DFT results

With r²SCAN+rVV10, we obtain for the ligand transfer F* + GaCl3 → Cl* + GaFCl2, which hands Cl to a top Zr atom (originally bonded to 6 F) on β-ZrF4(-111) (1.80 nm² cell) an interatomic Cl-Zr distance in the activated complex (bond made by the reaction) of 2.44 Å, an interatomic Ga-F distance in the activated complex (bond made by the reaction) of 1.87 Å, a r(Ga-Cl) at the TS, bond broken of 2.93 Å, a r(F-Zr) at the TS, bond broken of 2.15 Å and a lower bound on ν‡, the imaginary frequency at the saddle point of 61 1/cm.
With PBEsol on HSE06 geometries, we obtain for a Mn-for-Si substitution in Si2N2O in Cmc21 (charge -1, spin 2, about C1 symmetry, nucleus: Si with 1 O at 1.64 Å and 3 N at 1.67 to 1.74 Å, 3.13 Å from the atom with the most spin) an integrated spin magnetization in the atom's Voronoi volume of 0.018 electrons.
Calculations on an O atom (neighbours Ga at 1.88 Å (which has 4 O), Ga at 1.98 Å (5 O), In at 2.20 Å (5 O), In at 2.61 Å (5 O); 2.25 Å from the defect) at an O vacancy (charge 0; the missing O was bonded to 3 In and 1 Ga; nearest metals In at 1.7 Å, In at 2.0 Å, In at 2.4 Å, Ga at 2.4 Å and Ga at 3.4 Å) in amorphous InGaO_x (In/Ga = 1/1) with r2SCAN (remark: not checked against measurements; a learned potential made the glass; with the core hole its sign may differ) yield an initial-state O 1s core-level binding energy shift relative to the O average in the defect-free film of 0.28 eV and an initial-state ΔBE(O 1s) vs. the same atom without the defect of 0.93 eV.
Calculations on an Ir-for-Mo substitution in 3R-MoS2 with DD-RSH-CAM yield a ZPL position for hole capture by a center of charge -1 of 0.79 eV, a Franck–Condon relaxation energy on hole trapping by the -1 charge state of 0.29 eV, a mean energy of the phonons coupled to hole capture by a centre of charge -1 of 16 meV, a classical hole capture barrier from the configuration coordinate diagram (initial charge -1) of 0.22 eV, a PL band maximum ħω_max for radiative capture of a VBM hole in charge state -1 of 0.51 eV and a PL FWHM (300 K, hole capture, initial charge -1) of 0.29 eV.
With optB88-vdW//rev-vdW-DF2, we obtain for Pt(CH2CHCH2)2* → Pt(CH2CHCH2)(CH2CHCH)* + H* on Si-terminated PtSi(011) (b < a < c) with 17.7 Pt nm⁻² preadsorbed (simulation cell of 1.58 nm² in the surface plane) (remark: the same calculation in rev-vdW-DF2 missed its lab check on clean surfaces' barriers; the surface itself rearranges; DFT didn't follow the whole path) an activation barrier relative to the adsorbed reactant of 1.41 eV.
Calculations on Zr on Al's site in α-Al2O3 in R-3c (neutral, 1 unpaired electron, 1e20 defects/cm³) with HSE06 (partly with r²SCAN force constants) + T-matrix and Boltzmann transport (remark: the same calculation in r2SCAN missed its lab check; leaves out scattering by the defect's spin or reorientation) yield an avg. phonon-defect relaxation rate 1/τ_def (f = 2 THz) of 2.1 ns⁻¹, an avg. phonon-defect relaxation rate 1/τ_def (f = 3 THz) of 17 ns⁻¹, an avg. phonon-defect relaxation rate 1/τ_def (f = 4 THz) of 190 ns⁻¹, an avg. phonon-defect relaxation rate 1/τ_def (f = 6 THz) of 220 ns⁻¹, an avg. phonon-defect relaxation rate 1/τ_def (f = 8 THz) of 150 ns⁻¹ and an avg. phonon-defect relaxation rate 1/τ_def (f = 12 THz) of 160 ns⁻¹.
With HSE06 on r²SCAN geometries, we obtain for an O atom (bonded to 3 In; 3.75 Å from the defect) at interstitial H (charge -1; as a hydroxyl; nearest metals In at 2.5 Å, In at 2.6 Å, In at 2.6 Å, In at 2.7 Å and In at 3.0 Å) in non-crystalline In2O3 (remark: such values missed their lab check; a learned potential made the glass; it may ionize in a larger cell; metals trap two of the electrons, and in HSE06 such forms are almost never as stable as charge +1; includes a lasting rearrangement of the glass) a ¹⁷O C_Q of 5.64 MHz.
With HISS, we obtain for Fe on Ga's site next to a vacancy of N in wurtzite GaN in P63mc (net spin 4 μB at charge +2 and 5 μB at charge +1) (remark: this method missed its lab check) a charge-state transition level (+/2+) referenced to the VBM of 1.45 eV and a charge-state transition level (+/2+) under the CBM of 2.61 eV.
Calculations on gaseous La(NMe2)3⁺ (doublet, cation of: tris(dimethylamido)lanthanum) with ωB97X-D3(BJ) yield a shortest distance from the central lanthanum atom to a ligand nitrogen atom of 2.223 Å, a longest center-to-ligand La–N distance of 2.596 Å, a smallest nitrogen–lanthanum–nitrogen angle of 95 deg and a maximum N–La–N valence angle of 116 deg.
With LAK on r²SCAN geometries, we obtain for a Zn atom (bonded to 3 O; to 4 O without the defect; 3.49 Å from the defect) at interstitial H (charge -1; as a hydroxyl; nearest metals Zn at 2.4 Å, Zn at 2.5 Å, Zn at 2.5 Å, Zn at 2.5 Å and In at 3.1 Å) in amorphous InZnO_x (In/Zn = 1/2) (remark: such values missed their lab check; a learned potential made the glass; it may ionize in a larger cell; metals trap two of the electrons, and in HSE06 such forms are almost never as stable as charge +1; includes a lasting rearrangement of the glass) a ⁶⁷Zn NMR quadrupolar coupling parameter C_Q of -19.9 MHz.
With rev-vdW-DF2, we obtain for the reaction N2H4* → NH2NH* + H* on Rh(111) precovered with 3.0 PF3 per nm² (1.01 nm² cell) (remark: this method missed its lab check on clean surfaces' barriers; any barrier to entering the layer is left out) a transition-state energy referenced to the vapour-phase reactant of -0.85 eV.
With RPBE ΔSCF on r²SCAN+rVV10 geometries, we obtain for a surface W atom (bonded to 2 O and 10 W, and to In of the adsorbate; 1.2 Å below the adsorbate-free surface's top heavy atom) beside the adsorbed product of the step InMe3 → InMe2* + Me* on W(110), with half a layer of O in threefold hollows (2×1) (coverage 0.88 per nm²) (remark: its lab check passed, but had no case like this; the product may have lower forms) a W 4f7/2 binding energy (referenced to the Fermi level, calibrated to one measured line) of 31.68 eV and a XPS chemical shift of W 4f7/2 from the substrate component of 0.29 eV.
With r²SCAN-D4//ωB97X-D3(BJ), we obtain for the product complex of the gas-phase ligand exchange Mo((CH3)3CN)2Cl2 + AlH3 → MoH((CH3)3CN)2Cl + AlH2Cl (singlet) (remark: not checked against measurements) an enthalpy change from the free reactants at 298 K of -183.1 kJ/mol.
With PBEsol, we obtain for an isolated Ni adatom on Mo(211) (remark: the same calculation in r2SCAN+rVV10 missed its lab check on metal adatoms) an atomic adsorption energy with respect to the isolated atom (negative means binding) of -5.606 eV.
With r²SCAN molecular dynamics, we obtain for one impact of a neutral 50 eV Ar atom on reconstructed a-SiO2 surface with F (incident at 30° from the normal, on a line that passes 1.22 Å from F at the top and 0.88 Å from O 3.1 Å below the top, slab at 0 K, depths below the host's highest atom, negative above it) (remark: one trajectory, not a mean; a learned potential made the glass) a kinetic energy of the substrate at t = 199 fs of 17.33 eV, a kinetic energy of the substrate at t = 240.5 fs of 16.69 eV and a kinetic energy of the substrate at t = 322.9 fs of 13.33 eV.
With RPBE, we obtain for Co-for-Si substitution at the (011) twin boundary of MnP-structure NiSi (number of solute atoms per unit GB area = 1.51 nm⁻²) (remark: not checked against measurements; the solute's site lies off the boundary plane) a segregation energy at the most favourable site relative to the corresponding bulk NiSi site, negative if bound of 0.12 eV.
Calculations on an O atom (bonded to 2 Ga and 1 Zn; 3.01 Å from the defect) (the lower in shift of 2 such) at an O vacancy holding one H (charge +1; as H on metal; the missing O was bonded to 2 Ga and 1 Zn; nearest metals Ga at 1.7 Å, Zn at 3.0 Å, Ga at 3.0 Å, Ga at 3.2 Å and Ga at 3.5 Å) in amorphous GaZnO_x (Ga/Zn = 2/1) with r2SCAN (remark: not checked against measurements; a learned potential made the glass; includes a lasting rearrangement of the glass; without the cell's charged background, about 0.2 eV higher per unit of positive charge; with the core hole its sign may differ) yield an initial-state O 1s core-level binding energy shift relative to the O average in the defect-free film of 0.14 eV and an initial-state ΔBE(O 1s) vs. the same atom without the defect of 0.52 eV.
With LAK on r²SCAN geometries, we obtain for an In atom (bonded to 5 O; 3.35 Å from the defect) at an O vacancy (charge 0; the missing O was bonded to 2 In and 1 Ga; nearest metals In at 1.4 Å, Ga at 1.8 Å, In at 2.9 Å, In at 3.3 Å and Zn at 3.5 Å) in amorphous oxide with a metal composition of In:Ga:Zn = 3:1:1 (remark: such values missed their lab check, which had only other elements; a learned potential made the glass; includes a lasting rearrangement of the glass) a C_Q (e²qQ/h) of ¹¹⁵In of 132 MHz.
With PBEsol on r²SCAN geometries, we obtain for Bi migration by the vacancy mechanism in TiN in Fm-3m (on N's site, paired with a vacancy of N) (remark: the same calculation in r2SCAN missed its lab check) a diffusion activation energy at constant vacancy concentration of 2.69 eV.
With PW6B95-D3(BJ)//ωB97X-D3(BJ), we obtain for the reactant complex of the gas-phase reaction HfCp2Cl2 + SiH(OSiH3)3 → HfHCpCl2 + Si(OSiH3)3(cyclo[CHCHCHCHCH]) (singlet; second reactant: a molecular model of a hydride; surface modeled: silica) (remark: not checked against measurements) an enthalpy change from the free reactants at 298 K of -33.3 kJ/mol.
Calculations on iPrOH adsorbed on bare monoclinic HfO2(001) (coverage 0.95 per nm², reacted: split into C3H7O (on Hf) and H (on O), 1 O-H bond opened) with ωB97M-V//r²SCAN+rVV10 (remark: the surface is metastable, as it has a lower form; other products may be lower) yield a reactive adsorption energy from the gas (negative if exothermic) of -3.02 eV.
With r2SCAN, we obtain for an O atom (bonded to 4 Zn; 3.67 Å from the defect) at an O vacancy (charge +2; the missing O was bonded to 1 Ga and 2 Zn; nearest metals Ga at 1.8 Å, Zn at 2.1 Å, Zn at 2.5 Å, Zn at 3.2 Å and Zn at 3.6 Å) in amorphous GaZnO_x (Ga/Zn = 1/5) (remark: such values missed their lab check; a learned potential made the glass) a ¹⁷O C_Q of 1.60 MHz and an electric-field-gradient (EFG) asymmetry η of 0.59.
Calculations on the gas-phase abstraction Al(C2H5)3 + F → Al(CH3CH)(C2H5)2 + HF with transition-state theory with Eckart tunneling on ωB97M-V//ωB97X-D3(BJ) (remark: in ωB97M-V at 300 °C it's limited by collisions, so only an upper bound; overstated, as the saddle lies below the reactants; the pair may be trapped as a complex) yield a log10 rate constant (cm3 molecule-1 s-1, 100 °C, high-P limit) of -9.3, a log10 rate constant (cm3 molecule-1 s-1, 200 °C, high-P limit) of -9.2, a log10 rate constant (cm3 molecule-1 s-1, 300 °C, high-P limit) of -9.2 and a log10 rate constant (cm3 molecule-1 s-1, 400 °C, high-P limit) of -9.1.
With r2SCAN, we obtain for an O atom (bonded to 1 In and 2 Ga; 2.93 Å from the defect) at interstitial H (charge +1; as a hydroxyl; nearest metals Ga at 2.4 Å, Ga at 2.4 Å, Ga at 2.4 Å, In at 2.8 Å and In at 2.9 Å) in amorphous InGaO_x (In/Ga = 2/1) (remark: such values missed their lab check; a learned potential made the glass) a ¹⁷O C_Q of 4.53 MHz and an electric-field-gradient (EFG) asymmetry η of 0.39.
With r²SCAN molecular dynamics, we obtain for a recoiling As atom in InGaAs2 (CuAu-ordered zinc blende structure, bonded to 2 Ga and 2 In, 144-atom cell at 0 K, kicked about 3° off [-1-1-1], 2° from pointing at a bonded neighbour, on a line that passes 0.1 Å from the In atom 2.6 Å ahead, one trajectory after a recoil of 11.9 eV) a PKA kinetic energy at t = 7.11 fs of 10.76 eV, a PKA kinetic energy at t = 9.25 fs of 9.80 eV, a PKA kinetic energy at t = 13.91 fs of 6.49 eV, a PKA kinetic energy at t = 20.15 fs of 1.43 eV, a PKA kinetic energy at t = 27.17 fs of 0.13 eV and a PKA kinetic energy at t = 39.95 fs of 1.72 eV.
Calculations on the gas-phase ligand exchange CpNi(allyl) + SiCl4 → CpNiCl + SiCl3CH2CHCH2 with ωB97X-D3(BJ) yield a Ni–C bond distance (reacting bond, first reactant) of 1.94 Å, a Mayer bond order of the reacting Ni-C bond in the first reactant of 1.96, a Hirshfeld charge q_Ni in reactant 1 of 0.10 e, a Si–Cl interatomic distance for the bond undergoing reaction in the second reactant of 2.02 Å, a Mayer bond order in reactant 2 of the Si–Cl bond involved in the reaction of 1.25 and a Hirshfeld charge at the Si center of the second reactant of 0.34 e.
Calculations on Y on Ti's site next to Y on Ti's site in anatase TiO2 in I41/amd (charge -1, spin 1/2, about C1 symmetry, nucleus: Y with 6 O at 2.10 to 2.28 Å, part of the defect, 4.64 Å from the atom with the most spin) with r²SCAN on HSE06 geometries (remark: the isotropic part lacks core polarization) yield a ⁸⁹Y isotropic hyperfine coupling constant of 0.29 MHz and a ⁸⁹Y dipolar hyperfine coupling constant T (A∥ = A_iso + 2T) of -0.02 MHz.
With DD-r²SCAN, we obtain for Cr on Ge's site in rutile GeO2 in P42/mnm (net spin 1 μB at charge +1 and 2 μB at charge 0) (remark: a lower electronic state was found; such values missed their lab check) an Eem for electron capture at q = +1 (vertical, if radiative) of 3.80 eV and a vertical hole photoionization energy of the defect in charge state +1 of 1.20 eV.
Calculations on a freestanding [010]-oriented nanowire, 0.47 nm in diameter, of PdSi in Pnma (4 atoms per unit cell, composition Pd2Si2) with r2SCAN yield an average bond length change upon relaxation from the ideal cut of -7.5 % and a maximum internuclear distance across the wire of 3.4 Å.
With r²SCAN+rVV10, we obtain for a substrate-free SnO2 film (tetragonal rutile, P42/mnm) with (101) orientation and 2 layers of cations (without adsorbed species) (remark: not checked against measurements) a surface energy (mean of both faces) of 1.81 J/m2, an energy above the bulk P42/mnm rutile phase of 1532.8 meV per cation and a size of the vacuum-level shift from one face to the other of 0.00 eV.
Calculations on the aqueous cleavage of the Al-P bond of Al(OH)2(H2O)-PH2 (a cluster model of AlP) by OH⁻ (3 further explicit waters, etchant at 1 mol/L, hydrolysis) with LC-ωPBE-D3(BJ)/SMD//B3LYP-D4 (remark: this method missed its lab check; the change with temperature is unreliable; the metal has fewer neighbors than in many solids, so may react far more easily than its film; the metal may hold too few waters; ωB97M-V's barriers on metals are below measured ones) yield a base-10 logarithm of the per-bond Eyring rate in s⁻¹ at 80 °C and an etchant concentration of 1 mol L⁻¹ of 7.2.
With PBE0-D3(BJ)//ωB97X-D3(BJ), we obtain for the product-side complex on the gas-phase ligand-exchange pathway from WOF4 + SiCl(CH3)3 to WOClF3 + SiF(CH3)3 (2S+1 = 1) (remark: not checked against measurements) an enthalpy change from the free reactants at 298 K of -65.3 kJ/mol.